Calculated properties

[transition-state theory on r2SCAN+rVV10 with rev-vdW-DF2's prefactor] adsorbed Sn monomer on the clean (001) surface of beta-Mo₂N (remark: this method missed its lab check on barriers; the slab's magnetism may be an artefact): Γ_hop per path in the easiest direction at 25 °C = 6.7e-07 s⁻¹, Γ_hop per path in the easiest direction at 100 °C = 0.0038 s⁻¹, Γ_hop per path in the easiest direction at 250 °C = 72 s⁻¹, Γ_hop per path in the easiest direction at 400 °C = 17000 s⁻¹
[transition-state theory on r2SCAN+rVV10] one Al adatom on strained Cu(110) (ε_xx = ε_yy = +3%) (remark: not checked against measurements; the adatom is metastable, as it's lower once it enters or rearranges the surface; only a scale, as the barrier is under 3 kT): Γ_hop per path in the easiest direction at 400 °C = 2e+11 s⁻¹
[transition-state theory on r2SCAN+rVV10 with PBEsol's prefactor] a single Sn adatom on Pd(111) (remark: this method missed its lab check on barriers; the slab's magnetism may be an artefact): Γ_hop per path in the easiest direction at 25 °C = 7.8e+09 s⁻¹, Γ_hop per path in the easiest direction at 100 °C = 2.3e+10 s⁻¹, Γ_hop per path in the easiest direction at 250 °C = 8.1e+10 s⁻¹
[transition-state theory on rev-vdW-DF2] single Sb adatom on a clean TiN(111) slab terminated by Ti (remark: the same calculation in r2SCAN+rVV10 missed its lab check on barriers; the search for paths was incomplete; the program warned about an electronic state): Γ_hop per path in the easiest direction at 25 °C = 4.2e+10 s⁻¹
[transition-state theory on RPBE with PBEsol's prefactor] single Sb atom adsorbed on Rh(111) (remark: the same calculation in r2SCAN+rVV10 missed its lab check on barriers): Γ_hop per path in the easiest direction at 25 °C = 5.7e+08 s⁻¹, Γ_hop per path in the easiest direction at 100 °C = 2.9e+09 s⁻¹, Γ_hop per path in the easiest direction at 250 °C = 1.9e+10 s⁻¹, Γ_hop per path in the easiest direction at 400 °C = 5.4e+10 s⁻¹
[transition-state theory on rev-vdW-DF2 with r2SCAN+rVV10's prefactor] single Na adatom supported on a MoSe₂ monolayer sheet (remark: the same calculation in r2SCAN+rVV10 missed its lab check on barriers; only a scale, as the barrier is under 3 kT): Γ_hop per path in the easiest direction at 25 °C = 2.3e+11 s⁻¹, Γ_hop per path in the easiest direction at 100 °C = 3.8e+11 s⁻¹, Γ_hop per path in the easiest direction at 250 °C = 6.6e+11 s⁻¹, Γ_hop per path in the easiest direction at 400 °C = 8.9e+11 s⁻¹
[transition-state theory on PBEsol with r2SCAN+rVV10's prefactor] a single Pt adatom on W(110) under 3% of biaxial compression (remark: not checked against measurements): Γ_hop per path in the easiest direction at 25 °C = 6.2 s⁻¹, Γ_hop per path in the easiest direction at 100 °C = 1100 s⁻¹, Γ_hop per path in the easiest direction at 250 °C = 410000 s⁻¹, Γ_hop per path in the easiest direction at 400 °C = 1.1e+07 s⁻¹
[transition-state theory on r2SCAN+rVV10] single Ta atom adsorbed on Pt(111) at a biaxial strain of −1.5% (remark: not checked against measurements; the program warned about an electronic state): Γ_hop per path in the easiest direction at 25 °C = 8.4e+09 s⁻¹, Γ_hop per path in the easiest direction at 100 °C = 2.8e+10 s⁻¹, Γ_hop per path in the easiest direction at 250 °C = 1.1e+11 s⁻¹
[transition-state theory on PBEsol with r2SCAN+rVV10's prefactor] a single Mn adatom on Ru(0001) under 1.5% of biaxial compression (remark: not checked against measurements): Γ_hop per path in the easiest direction at 25 °C = 1.7e+09 s⁻¹, Γ_hop per path in the easiest direction at 100 °C = 7.1e+09 s⁻¹, Γ_hop per path in the easiest direction at 250 °C = 3.6e+10 s⁻¹, Γ_hop per path in the easiest direction at 400 °C = 9e+10 s⁻¹
[transition-state theory on RPBE with r2SCAN+rVV10's prefactor] a single Ni adatom on Al(111) under 3% of biaxial compression (remark: not checked against measurements; only a scale, as the barrier is under 3 kT): Γ_hop per path in the easiest direction at 25 °C = 2.8e+11 s⁻¹, Γ_hop per path in the easiest direction at 100 °C = 4.6e+11 s⁻¹, Γ_hop per path in the easiest direction at 250 °C = 7.9e+11 s⁻¹, Γ_hop per path in the easiest direction at 400 °C = 1.1e+12 s⁻¹
[transition-state theory on PBEsol with r2SCAN+rVV10's prefactor] single Pb atom adsorbed on Nb(110) (remark: the same calculation in r2SCAN+rVV10 missed its lab check on barriers): Γ_hop per path in the easiest direction at 25 °C = 4.7e+08 s⁻¹, Γ_hop per path in the easiest direction at 100 °C = 2.1e+09 s⁻¹, Γ_hop per path in the easiest direction at 250 °C = 1.2e+10 s⁻¹, Γ_hop per path in the easiest direction at 400 °C = 3e+10 s⁻¹
[transition-state theory on r2SCAN+rVV10] single Sb atom adsorbed on Ta(110) (remark: this method missed its lab check on barriers): Γ_hop per path in the easiest direction at 25 °C = 25000 s⁻¹, Γ_hop per path in the easiest direction at 100 °C = 960000 s⁻¹, Γ_hop per path in the easiest direction at 250 °C = 6.1e+07 s⁻¹, Γ_hop per path in the easiest direction at 400 °C = 6.1e+08 s⁻¹
[transition-state theory on rev-vdW-DF2 with r2SCAN+rVV10's prefactor] a single Pb adatom on monolayer WSe2 (remark: the same calculation in r2SCAN+rVV10 missed its lab check on barriers): Γ_hop per path in the easiest direction at 25 °C = 1.3e+08 s⁻¹, Γ_hop per path in the easiest direction at 100 °C = 6.4e+08 s⁻¹, Γ_hop per path in the easiest direction at 250 °C = 3.9e+09 s⁻¹, Γ_hop per path in the easiest direction at 400 °C = 1.1e+10 s⁻¹
[transition-state theory on r2SCAN+rVV10] single Ag adatom on bare rutile TiO2(110) (remark: this method missed its lab check on barriers; the search for paths was incomplete; may depend on the cell and k-mesh; depends on the slab's thickness; only a scale, as the barrier is under 3 kT): Γ_hop per path in the easiest direction at 25 °C = 3.7e+11 s⁻¹, Γ_hop per path in the easiest direction at 100 °C = 4.5e+11 s⁻¹, Γ_hop per path in the easiest direction at 250 °C = 5.6e+11 s⁻¹, Γ_hop per path in the easiest direction at 400 °C = 6.3e+11 s⁻¹
[transition-state theory on RPBE with r2SCAN+rVV10's prefactor] single Ga atom adsorbed on Ir(111) (remark: the same calculation in r2SCAN+rVV10 missed its lab check on barriers; only a scale, as the barrier is under 3 kT): Γ_hop per path in the easiest direction at 100 °C = 1.4e+11 s⁻¹, Γ_hop per path in the easiest direction at 250 °C = 3.2e+11 s⁻¹, Γ_hop per path in the easiest direction at 400 °C = 5.1e+11 s⁻¹
[transition-state theory on PBEsol with r2SCAN+rVV10's prefactor] single Co adatom on the Mo(110) surface whose outermost layer is one-quarter Pt (remark: not checked against measurements; functionals disagree on its spin; the added element's arrangement is assumed): Γ_hop per path in the easiest direction at 25 °C = 0.10 s⁻¹, Γ_hop per path in the easiest direction at 100 °C = 59 s⁻¹, Γ_hop per path in the easiest direction at 250 °C = 84000 s⁻¹, Γ_hop per path in the easiest direction at 400 °C = 4.7e+06 s⁻¹